Computed values

When an O vacancy with 2 N in place of 2 O beside it near the interface of amorphous HfO2 on amorphous InGa3Zn2O8 (0.7 Å into the amorphous InGa3Zn2O8 from interface 1) is calculated with TASK (remark: one site in one model; a metastable level in HSE06; the glass itself may hold the carrier; involves a charge at which two N have bonded as N2 or its anion; the defect moves or rebonds away from this site; includes a wider rearrangement of the stack; the same calculation in HSE06 missed its lab check), the trap energy ET − EV for the +5/+4 transition, with respect to the a-InGa3Zn2O8 valence band is 2.15 eV and the trap energy ET − EV for the +4/+3 transition, with respect to the a-InGa3Zn2O8 valence band is 1.73 eV.

When an O-vacancy complex with 2 N in place of 2 neighboring O, near the interface between amorphous Al2O3 and the amorphous InGa3Zn2O8 beneath it (0.7 Å into the amorphous Al2O3 from interface 1) is calculated with HSE06 hybrid DFT (remark: one site in one model; a metastable level; the glass itself may hold the carrier; a lower electronic state wasn't relaxed; the defect moves or rebonds away from this site; an unsure charge correction; a broken-symmetry spin state; this method missed its lab check), the trap energy ET − EV for the +6/+5 transition, with respect to the a-InGa3Zn2O8 valence band is 0.66 eV.